DFT results

Task: estimate the GLLB-SC result for monoclinic Y₂O₃ in #11 (-0.75% biaxial strain in the (010) plane).
Answer: me* 0.95 m_e

Task: estimate the DFT-PBEsol result for orthorhombic YSc₂Al₂N₅ in #71.
Answer: me* 0.31 m_e

Task: estimate the RPBE result for monoclinic GeSi₂O₆ in #5.
Answer: me* 0.55 m_e

Q: What does DFT (LDA) give for trigonal Ge₂In₂O₅ in #164 (remark: doubtful: the gap is so narrow that the bands may be inverted)?
A: The me* is 0.15 m_e.

Task: estimate the DFT-PBEsol result for trigonal ordered Ge₀.₂₅Si₀.₇₅O₂ in #143 (-0.5% biaxial strain in the (0001) plane).
Answer: me* 1.36 m_e

Q: What does GFN1-xTB (tight binding) give for W4S3Se5 in P3m1 (-1% biaxial strain in the (0001) plane)?
A: The me* is 0.67 m_e.

Q: What does DFT-PBEsol give for rhombohedral NaAuC₂N₂ in #148 (-1% biaxial strain in the (0001) plane)?
A: The me* is 0.18 m_e.

Task: estimate the DFT-PBEsol result for orthorhombic PbZrO₃ in #38 (+1.6% biaxial strain in the (001) plane, other dimensions held).
Answer: me* 0.35 m_e